compound & symmetry & system & theory & remark & result \\
\hline
Co solute at the Σ9 (221)[1-10] STGB in fcc Rh & - & Rh-site substitution, solute areal density 4.62 nm⁻² & r²SCAN & - & nearest-neighbor Co-Rh distance (shortest) 2.39 angstrom; minimum Co–Co separation 2.69 angstrom; Q$_{Bader}$ of solute Co 0.39 e; change in grain boundary normal expansion with respect to the clean boundary -0.16 angstrom; magnetic moment of the Co impurity 2.11 Bohr magnetons \\
the reaction TaCp(NH)* → TaCpN* + H* on N-terminated ε-TaN(10-11) & - & - & rev-vdW-DF2 & this method puts whole depositions too far uphill & reaction energy with each species adsorbed separately -0.71 eV \\
bilayer of α-In$_2$Se$_3$-type Al$_2$Te$_3$, upper layer fourfold side up and lower layer fourfold side down, sliding from AbBcA BaCcB to AbBcA CbAaC stacking & - & stacking sequence read from the bottom up, capital letters denote anions & r2SCAN+rVV10 & not checked against measurements & 2D elastic stiffness constant C$_{11}$ of the monolayer 85.0 N/m; 2D elastic stiffness constant C$_{12}$ of the monolayer 28.7 N/m \\
HfSiO$_4$ & I4$_1$/amd & La$_\text{Hf}$-V$_\text{O}$ pair, charge 0, spin 1/2, about Cs symmetry, nucleus: Hf with 8 O at 2.09 to 2.27 Å, 3.62 Å from the atom with the most spin & DD-PBE0 on HSE06 geometries & this charge is never the stable one; the isotropic part lacks core polarization & isotropic component of the ¹⁷⁷Hf hyperfine tensor 24.7 MHz; axial part (A∥ − A$_{iso}$)/2 of the ¹⁷⁷Hf hyperfine tensor 2.08 MHz \\
OH-terminated β-Ga$_2$O$_3$(010) with 5.8 terminal and 5.8 bridging hydroxyls per nm² & - & C atom (in C2H5O; bonded to 2 H, O and C) of the adsorbed product of the step OH* + EtOH → OEt* + H2O, surface concentration Γ = 0.73 nm⁻² & r2SCAN ΔSCF on r2SCAN+rVV10 geometries & not checked against measurements; the product may have lower forms & C 1s CLS relative to the free EtOH molecule, C bound to 2 H, O and C -1.42 eV; initial-state part of the C 1s shift (relative to C bonded to 2 H, O and C in gaseous EtOH) 0.00 eV; final-state (screening) part of the C 1s shift (relative to C bonded to 2 H, O and C in gaseous EtOH) -1.42 eV \\
amorphous In-Ga-Zn oxide (In:Ga:Zn = 3:1:2) & - & Ga atom (bonded to 4 O; 3.73 Å from the defect) at interstitial H (charge -1; as H on metal; nearest metals Ga at 1.7 Å, In at 1.9 Å, In at 2.3 Å, Zn at 3.2 Å and Ga at 3.5 Å) & r²SCAN & not checked against measurements; a learned potential made the glass; usually not the lowest form at this charge; without the cell's charged background, about 0.2 eV higher per unit of positive charge; with the core hole its sign may differ & initial-state chemical shift of the Ga 1s binding energy from its mean in the defect-free film 0.07 eV; initial-state Ga 1s core-level binding energy shift relative to the same atom in the defect-free structure -0.34 eV \\
amorphous In-Ga-O with In:Ga = 1:2 & - & O atom (bonded to 1 In and 2 Ga; 2.96 Å from the defect) at an O vacancy holding two H (charge +2; as one H on metal and a hydroxyl; the missing O was bonded to 2 In and 1 Ga; nearest metals Ga at 1.9 Å, In at 2.3 Å, In at 2.4 Å, In at 3.4 Å and Ga at 3.5 Å) & r²SCAN & such values missed their lab check; a learned potential made the glass; includes a lasting rearrangement of the glass & NQCC C_Q for ¹⁷O 5.65 MHz; quadrupolar asymmetry parameter η$_Q$ 0.28 \\
orthorhombic PbZrO$_3$ & - & point defect H$_\text{i}$ & r2SCAN with HSE06 band edges & a lower state may be missing; the carriers may be the host's own; the host's gap is unsure & transition level (-/+) above E$_v$ 2.94 eV; transition level (-/+) below E$_c$ 0.92 eV \\
dissociation of adsorbed SiH$_4$ into SiH$_3$* and H* on Si-terminated Mo$_3$Si(110) bearing 3.7 PF$_3$ per nm² & - & surface cell area 1.35 nm² & harmonic transition-state theory on r2SCAN+rVV10//rev-vdW-DF2 & the same calculation in rev-vdW-DF2 missed its lab check on clean surfaces' barriers; the layer rearranges into a higher form than its reference, and a lower one may exist & lg(k$_{fwd}$/s⁻¹) at 200 °C 11.3; lg(k$_{fwd}$/s⁻¹) at 300 °C 11.7; lg(k$_{fwd}$/s⁻¹) at 400 °C 12.0; log10 k$_b$ (s⁻¹ per site, unit coverages) at 300 °C 12.4; log10 of the reactive sticking coefficient at 300 °C, neglecting site blocking by the layer 0.0 \\
a single Al adatom at an A step (with a square microfacet) of Re(0001) & - & - & transition-state theory on r2SCAN+rVV10 & this method missed its lab check on barriers & rate constant k(25 °C) per path for hops along the step's lower edge 230 s⁻¹; rate constant k(100 °C) per path for hops along the step's lower edge 29000 s⁻¹; rate constant k(250 °C) per path for hops along the step's lower edge 7.2e+06 s⁻¹; rate constant k(400 °C) per path for hops along the step's lower edge 1.5e+08 s⁻¹ \\
HCHO on the (110) surface of molybdenum precovered with 4.5 N(CH$_3$)$_2$ species per nm² & - & surface cell area 1.12 nm² & rev-vdW-DF2 & the layer rearranges into a higher form than its reference, and a lower one may exist & shortest adsorbate-to-substrate C–Mo bond distance 2.18 angstrom; shortest adsorbate-to-substrate O–Mo bond distance 2.12 angstrom; r(C–H) within the adsorbate 1.10 angstrom; r(C–O) within the adsorbate 1.44 angstrom \\
NH$_2$/OH/NH-terminated a-Si$_2$N$_2$O (1.7, 3.4 and 3.4 groups/nm², respectively) & - & etch step (*N)(*O)2Si(OH) + H2O(g) + H2O(g) → (*N)(*O)Si(OH)2 + *OH + H2O(g) (H2O breaking the Si-O back bond, with a second H2O as the proton's relay), Si center with bond distances of 1.62, 1.63 and 1.63 Å to O and 1.71 Å to N before reaction, 1.63 Å bond cleaved, 1.18 nm² simulation cell & r2SCAN+rVV10 & one patch of a glass that a learned potential made; one site of one small amorphous model; the surface is metastable, as it has a lower form & ZPE(TS) − ZPE(adsorbed reactant) 0.04 eV; ZPE correction to E$_{TS}$ (referenced to the separated reactants) 0.26 eV; E$_{coads}$(with ZPE) − E$_{coads}$(without ZPE) for both molecules before reaction 0.23 eV \\